Sc3As2Te (P6_3/mmc); revTPSS; computed Eg 0.00 eV
In2TeSe (P-3m1); evGW0@r²SCAN; computed Eg 1.09 eV
C3H5N9 (P-1), (001)-plane biaxial strain: +3%; GW (G₀W₀@HSE06); computed Eg 6.83 eV
Ga2Al3InN6 (P1); PBEsol; computed Eg 2.14 eV